First-principles data

According to PBEsol, the Ce_{Sr} defect (6-fold site) in palmierite-type Sr3V2O8 (substituted fraction x = 1/6) has a total spin magnetic moment of the cell of 2 Bohr magnetons and a largest single-site spin moment (m_max) of 1.028 Bohr magnetons.
At the r2SCAN level, Te substituting for Cl in CdC4N2H4Cl2 in C2/m (1 in 4) shows a total spin magnetic moment of the cell of 1 Bohr magnetons and a largest single-site spin moment (m_max) of 0.615 Bohr magnetons.
At the DSH level, the Li_{Hg} defect in Mg3Cd2HgTe6 in P3m1, No. 156 (substituted fraction x = 1/4) (remark: doubtful) shows a total spin magnetic moment of the cell of 0.000 Bohr magnetons and a largest single-site spin moment (m_max) of 0.000 Bohr magnetons.
At the LDA level, the neutral Sr_{Ta} defect in Ba3SrTa2O9 in P63/m, No. 176 (cell size N_atoms = 30) shows a total spin magnetic moment of the cell of 3 Bohr magnetons and a largest single-site spin moment (m_max) of 0.899 Bohr magnetons.
At the PBEsol level, a neutral Ni vacancy in HMnNiO3 in Cmc21 (24-atom cell) (remark: doubtful: the moment doesn't fit the electron count, so bands are partly filled on this k-mesh) shows a total spin magnetic moment of the cell of 0.960 Bohr magnetons and a largest single-site spin moment (m_max) of 2.948 Bohr magnetons.
According to BLYP+D3(BJ), the Li_{Ga} defect in zinc-blende GaN in F-43m, No. 216 (substituted fraction x = 1/16) (remark: doubtful: the moment doesn't fit the electron count, so bands are partly filled on this k-mesh) has a total spin magnetic moment of the cell of 0.889 Bohr magnetons and a largest single-site spin moment (m_max) of 0.130 Bohr magnetons.
According to rVV10, the As_{S} defect in SiSSe in C2/m, No. 12 (10% As doping) has a total spin magnetic moment of the cell of 1 Bohr magnetons and a largest single-site spin moment (m_max) of 0.350 Bohr magnetons.
At the PBEsol+SOC level, O substituting for H in Cs2LiMnH6 in P-3m1 (5.56% O) shows a total spin magnetic moment of the cell of 6.999 Bohr magnetons, a largest single-site spin moment (m_max) of 2.530 Bohr magnetons and a largest magnitude of the atomic orbital moment μ_L of 0.014 Bohr magnetons.
At the r2SCAN level, a neutral Ga interstitial in In2GaAl5N8 in Cm (32-atom cell) (remark: doubtful: the moment doesn't fit the electron count, so bands are partly filled on this k-mesh) shows a total spin magnetic moment of the cell of 0.778 Bohr magnetons and a largest single-site spin moment (m_max) of 0.063 Bohr magnetons.
At the PBEsol level, Cd substituting for In (site 1 of 4) in In2AlP2As in P3m1 (1 in 16) (remark: doubtful: the moment doesn't fit the electron count, so bands are partly filled on this k-mesh) shows a total spin magnetic moment of the cell of 0.525 Bohr magnetons and a largest single-site spin moment (m_max) of 0.052 Bohr magnetons.
At the TASK level, the neutral V_{P} defect (4-fold site) in AlBP2 in Pmn21, No. 31 (cell size N_atoms = 32) shows a total spin magnetic moment of the cell of 1 Bohr magnetons and a largest single-site spin moment (m_max) of 0.123 Bohr magnetons.
According to rVV10, the Al_{Mo} defect in 2H-MoTe2 (substituted fraction x = 1/8) (remark: doubtful) has a total spin magnetic moment of the cell of 1 Bohr magnetons.
At the r2SCAN level, the Ir_{Te} defect in alpha-TeO2 in P41212, No. 92 (12.5% Ir doping) shows a total spin magnetic moment of the cell of 1 Bohr magnetons and a largest single-site spin moment (m_max) of 0.497 Bohr magnetons.
At the N12 level, Zn substituting for Ga (site 2 of 4) in Ga4Al4As5Sb3 in P3m1 (1 in 12) (remark: doubtful) shows a total spin magnetic moment of the cell of 0.308 Bohr magnetons and a largest single-site spin moment (m_max) of 0.020 Bohr magnetons.
At the r2SCAN level, the Au_{Ta} defect in trirutile Ta2VO6 (substituted fraction x = 1/8) (remark: not the ground state) shows a total spin magnetic moment of the cell of 8 Bohr magnetons and a largest single-site spin moment (m_max) of 1.709 Bohr magnetons.
According to LDA, the Pb_{In} defect (site 1 of 2) in In2Ga2SeTe3 in P3m1, No. 156 (substituted fraction x = 1/8) (remark: doubtful: the moment doesn't fit the electron count, so bands are partly filled on this k-mesh) has a total spin magnetic moment of the cell of 0.571 Bohr magnetons and a largest single-site spin moment (m_max) of 0.096 Bohr magnetons.
According to PBEsol, the Mo_{Si} defect in SiC2N4 in Pn-3m, No. 224 (substituted fraction x = 1/8) has a total spin magnetic moment of the cell of 2 Bohr magnetons and a largest single-site spin moment (m_max) of 0.800 Bohr magnetons.
At the r2SCAN level, the As_{Ag} defect in AgAlS2 in P3m1, No. 156 (substituted fraction x = 1/9) shows a total spin magnetic moment of the cell of 2 Bohr magnetons and a largest single-site spin moment (m_max) of 0.486 Bohr magnetons.
At the PBEsol+SOC level, the neutral V_{Sc} defect (site 1 of 2) in Y2Sc5InN8 in P4/mmm, No. 123 (cell size N_atoms = 32) (remark: doubtful: the moment doesn't fit the electron count, so bands are partly filled on this k-mesh) shows a total spin magnetic moment of the cell of 0.782 Bohr magnetons, a largest single-site spin moment (m_max) of 0.081 Bohr magnetons and a largest magnitude of the atomic orbital moment μ_L of 0.001 Bohr magnetons.
At the vdW-DF-C09 level, the Pt_{Zn} defect in zinc-blende ZnS in F-43m, No. 216 (substituted fraction x = 1/16) shows a total spin magnetic moment of the cell of 2 Bohr magnetons and a largest single-site spin moment (m_max) of 0.902 Bohr magnetons.
At the r2SCAN level, the W_{Zr} defect in K2NiF4-type Ba2ZrO4 (substituted fraction x = 1/5) shows a total spin magnetic moment of the cell of 2 Bohr magnetons.
According to r2SCAN, the neutral V_{P} defect (4-fold site) in CsCd4P3 in P4/mmm, No. 123 (cell size N_atoms = 32) (remark: doubtful) has a total spin magnetic moment of the cell of 1 Bohr magnetons.
At the r2SCAN+rVV10 level, the neutral V_{Br} defect in NbCl2BrI in Immm, No. 71 (cell size N_atoms = 30) shows a total spin magnetic moment of the cell of 3 Bohr magnetons and a largest single-site spin moment (m_max) of 0.673 Bohr magnetons.
According to PBEsol, the Be_{C} defect in diamond (C) (substituted fraction x = 1/54) (remark: doubtful) has a total spin magnetic moment of the cell of 0.299 Bohr magnetons and a largest single-site spin moment (m_max) of 0.043 Bohr magnetons.